FePt2Ni [Pmmm]; MACE-MPA-0 (machine-learned potential); lowest Γ-point phonon frequency excluding acoustic modes (imaginary reported as negative): 82.02 cm⁻¹
F2HNa3 [No. 12], (001) face, t_film = 6.3 Å; DFT-LDA; surface energy σ: 0.56 J m⁻²
zinc-blende boron arsenide, (110) face, t_film = 5.1 Å; GGA-PBEsol; average nearest-neighbor distance: 2.042 Å; z_max − z_min of the slab's atomic positions: 3.781 Å; minimum atomic pair distance r_min: 2.029 Å
AsCeGaNi2 [No. 107], (100) face, t_film = 6.1 Å; GGA-PBEsol; average nearest-neighbor distance: 2.427 Å; z_max − z_min of the slab's atomic positions: 4.429 Å; minimum atomic pair distance r_min: 2.223 Å
Sn2SSe3, sheet; GGA-PBEsol (remark: doubtful); electron affinity χ: 5.23 eV
AlHfPd [No. 216], silver-for-palladium substitution, 25% Ag doping; GGA-PBE (remark: doubtful); electronic density of states near the Fermi level (within about 0.4 eV): 0.941 states/eV per atom
Al2CoMn [No. 123], (110) face, t_film = 7.9 Å; GGA-PBE; electronic density of states near the Fermi level (within about 0.2 eV): 0.787 states/eV per atom; spin polarization near E_F: -8.46 %; largest on-site spin moment: 3.118 μ_B
F4FeMg, slab cut parallel to the (100) plane, ~10 Å thick ({110} of the parent tetragonal lattice), outermost F replaced by H; revPBE; vacuum work function: 4.55 eV
GaInS2 [No. 186], atomically thin sheet, 3L; PBE+D3(BJ); cleavage energy E_cl: 0.30 J m⁻²
CGe2Si [No. 156]; GGA-PBE; electronic density of states near the Fermi level (within about 0.2 eV): 0.148 states/eV per atom; average Fermi velocity: 3.948 10⁵ m/s
Si6Ti2W [No. 21], (001) face, t_film = 6.5 Å; GGA-PBEsol; average nearest-neighbor distance: 2.561 Å; z_max − z_min of the slab's atomic positions: 4.363 Å; minimum atomic pair distance r_min: 2.557 Å
tungsten telluride (WTe2), atomically thin sheet; Stillinger-Weber (force field); mean in-plane stiffness (2D Young's modulus): 83.63 N/m